formula & space group & system & theory & remark & result \\
\hline
Li$_{4}$B$_{3}$C & #164 & - & r2SCAN+rVV10 & - & density 1.50 g/cc; E$_{hull}$ (compound itself excluded from the hull) 97 meV per atom; atomization energy per atom 4.33 eV per atom; density of states at the Fermi level 0.11 per eV per atom \\
Ti$_{2}$CN & #141 & - & phonons alone in r2SCAN, at 300 K & - & r2SCAN electron mean free path at 300 K 7.3 nm \\
lanthanum nickel germanide (LaNi$_{4}$Ge) & #187 & - & r2SCAN meta-GGA & - & ΔH$_{f}$ -0.38 eV per atom \\
hafnium bismuth hydride (Hf$_{2}$BiH$_{2}$) & #164 & - & rev-vdW-DF2 & - & density 12.71 g/cc; density of states at the Fermi level 0.622 per eV per atom \\
TlLuTe2 & R-3m & - & r2SCAN+rVV10 & - & total magnetic moment per atom 0.00 Bohr magnetons per atom \\
SrHfZrSnO$_{6}$ & #146 & - & r2SCAN+rVV10 & - & total magnetic moment per atom 0.00 Bohr magnetons per atom \\
lithium magnesium iridium germanide (Li$_{2}$MgIrGe) & #160 & element: Li & r2SCAN meta-GGA & - & Li EFG V$_{zz}$ 0.235 10²¹ V/m²; η$_{Q}$(Li) 0.00; quadrupole coupling constant C$_{Q}$ of ⁷Li 0.228 MHz; ⁷Li nuclear quadrupole resonance frequency 0.114 MHz \\
TiO(SeO$_{4}$) & #62 & - & an independent-particle absorption spectrum (r2SCAN, shifted to HSE06's gap) & - & birefringence value (Δn) at λ = 589 nm 0.201; refractive index n (λ = 589 nm) 1.96; theoretical optical absorption edge minus bandgap 0.00 eV \\
rubidium carbide (RbC$_{3}$) & #164 & - & phonons alone in PBEsol, at 300 K & - & electron λ$_{mfp}$(300 K) 14.4 nm \\
CaSb2 & P21/m & - & r2SCAN+rVV10 & - & ΔH$_{f}$ -0.73 eV per atom \\
strontium magnesium molybdenum nitride (SrMg$_{2}$MoN$_{4}$) & #121 & gap: HSE06 & the Bethe-Salpeter equation (on r2SCAN's bands) & - & lowest singlet exciton binding energy from the Bethe–Salpeter equation 0.450 eV; splitting between the lowest singlet and the lowest bright exciton 0.000 meV; offset above S$_{1}$ of the lowest singlet exciton that is not optically dark 0.000 meV; total oscillator strength of the lowest bright exciton 0.45 per nm³; oscillator strength of the first bright exciton along its strongest polarization direction 0.7 per nm³; singlet–triplet exchange splitting of the lowest exciton 107.6 meV \\
barium aluminum germanide (Ba$_{4}$AlGe$_{3}$) & #25 & - & GGA-PBEsol & - & electrical resistivity of a square nanowire 8 nm wide at 300 K 87.3 μΩ-cm \\
La$_{2}$O$_{2}$Se & #164 & - & r2SCAN+rVV10 & - & density 6.28 g/cc; E$_{hull}$ (compound itself excluded from the hull) -113 meV per atom; atomization energy per atom 6.80 eV per atom \\
potassium copper manganese sulfide (KCuMnS$_{2}$) & #119 & - & HSE06 hybrid DFT & - & theoretical band gap 2.95 eV \\
Ca$_{2}$MnCdSb$_{2}$F$_{2}$ & #115 & - & r2SCAN meta-GGA & - & max. atomic moment 4.16 μB; magnetization 0.00 T; E(lowest non-FM order) − E(FM) -169 meV per magnetic atom \\
SnSb$_{2}$Te$_{3}$ & #164 & - & r2SCAN meta-GGA & - & total magnetic moment per atom 0.00 Bohr magnetons per atom \\
rubidium silver tantalum oxide (RbAgTa$_{2}$O$_{6}$) & #225 & - & LDA, of the electrons alone, at long wavelengths & - & index of refraction 2.490; optical birefringence 0.000 \\
A15 Ti$_{3}$Ir & #223 & - & r2SCAN meta-GGA & the magnetic order is undecided & max. atomic moment 0.34 μB; magnitude of the spin polarisation P at the Fermi energy 0.0 % \\
sodium copper fluoride (NaCuF$_{4}$) & #127 & - & r2SCAN meta-GGA & - & cell volume per atom 12.2 Å³/atom \\
CaCN$_{2}$ & #58 & - & a learned potential, quasi-harmonic to first order, on a structure that the potential relaxed and DFT didn't & - & mean linear thermal expansivity at 300 K calculated with a machine-learned force field (MLFF) 10.4 ×10⁻⁶ K⁻¹; average linear CTE (300–1000 K, MLIP) 11.8 ×10⁻⁶ K⁻¹; Grüneisen parameter γ at 300 K (MLIP) 1.07; MLIP-predicted isochoric thermal pressure coefficient at 300 K 2.16 MPa/K; MLIP-predicted coefficient of thermal expansion α$_{a}$ at 300 K 7.8 ×10⁻⁶ K⁻¹; linear thermal expansion coefficient along the b axis at 300 K from a machine-learned potential 10.2 ×10⁻⁶ K⁻¹ \\
Zn$_{4}$TeCl$_{6}$ & #216 & - & r2SCAN+rVV10 & - & E$_{hull}$ (compound itself excluded from the hull) 39 meV per atom \\
lanthanum titanium niobium oxide (LaTiNbO$_{6}$) & #14 & - & r2SCAN meta-GGA & - & ΔH$_{f}$ -3.40 eV per atom \\
thallium yttrium telluride (TlY$_{2}$Te$_{6}$) & #139 & wavelength: 633, thickness: 10 & r2SCAN meta-GGA & - & minimum plasma energy over polarizations 0.23 eV; reflectivity R(λ = 633 nm) 55 %; localized surface plasmon resonance quality factor −ε$_{1}$/ε$_{2}$ at 633 nm 0.00; CIELAB L* 65; CIELAB a* 23; CIELAB b* -2 \\
Ba2CaBr6 & Immm & - & r2SCAN meta-GGA & - & total (electronic + ionic) dielectric constant 11.3 \\